With PET-OMat-S+D3(BJ) (machine-learned potential), we obtain for Sb_{Mg} in orthorhombic lithium magnesium chloride Li2MgCl4 (space group Cmmm) (1 in 4) a substitution energy of 5.4 eV. With PBEsol, we obtain for Ni_{Co} in tetragonal intermetallic W2IrCo (space group P4/mmm) (1 in 8) a substitution energy of 0.0 eV.